DFT results

According to r2SCAN, a zirconium atom occupying an yttrium lattice site in YAG (Y3Al5O12) (space group Ia-3d) (site fraction 1/12) has a total spin magnetic moment of the cell of 1 μ_B and a maximum local spin moment of 0.459 μ_B. At the HSE06 level, an iridium atom occupying a ruthenium lattice site in RuAgCuO4 (space group Imma) (site fraction 1/4) (remark: doubtful) shows a total spin magnetic moment of the cell of 7 μ_B and a maximum local spin moment of 2.072 μ_B. According to r2SCAN+D3(BJ), a magnesium atom occupying a molybdenum lattice site in beta-ZnMoO4 (site fraction 1/4) has a total spin magnetic moment of the cell of 4 μ_B and a maximum local spin moment of 0.886 μ_B. According to r2SCAN, the neutral bromine vacancy in Zn2PBr (space group P-4m2) (simulation box of 32 atoms) has a total spin magnetic moment of the cell of 0.995 μ_B and a maximum local spin moment of 0.027 μ_B. At the r2SCAN level, a titanium atom occupying a magnesium lattice site (site 1 of 3) in beta-Mg2SiO4 (site fraction 1/8) shows a total spin magnetic moment of the cell of 2 μ_B and a maximum local spin moment of 1.389 μ_B. At the r2SCAN level, an iron atom occupying a titanium lattice site in Sn2TiO4 (space group P4_2/mbc) (site fraction 1/4) (remark: doubtful: the moment doesn't fit the electron count, so bands are partly filled on this k-mesh) shows a total spin magnetic moment of the cell of 4.585 μ_B and a maximum local spin moment of 4.012 μ_B. According to r2SCAN+rVV10, Bi2Fe4SO8 (space group Pm) (middle dopant–dopant configuration) (remark: not the ground state) has a total spin magnetic moment of the cell of 40 μ_B and a maximum local spin moment of 4.075 μ_B. At the PBEsol level, the neutral cadmium vacancy in CdNiC2O6 (space group R-3) (simulation box of 40 atoms) shows a total spin magnetic moment of the cell of 6 μ_B and a maximum local spin moment of 1.562 μ_B. According to PBEsol, the neutral iodine vacancy (1-fold site) in K2MnI5 (space group I4mm) (simulation box of 32 atoms) has a total spin magnetic moment of the cell of 17 μ_B and a maximum local spin moment of 4.001 μ_B. According to N12, the neutral silver vacancy in AgCrTiS4 (space group I2_12_12_1) (simulation box of 28 atoms) (remark: doubtful: the moment doesn't fit the electron count, so bands are partly filled on this k-mesh) has a total spin magnetic moment of the cell of 11.15 μ_B and a maximum local spin moment of 2.631 μ_B. At the optB88-vdW level, phosphorus at a substitutional site (site 1 of 2) in C (space group R-3m) (site fraction 1/64) (remark: doubtful: the moment doesn't fit the electron count, so bands are partly filled on this k-mesh) shows a total spin magnetic moment of the cell of 0.588 μ_B and a maximum local spin moment of 0.120 μ_B. According to r2SCAN, the neutral potassium vacancy (9-fold site) in K7NbAs4 (space group Pmn2_1) (simulation box of 24 atoms) has a total spin magnetic moment of the cell of 1 μ_B and a maximum local spin moment of 0.187 μ_B.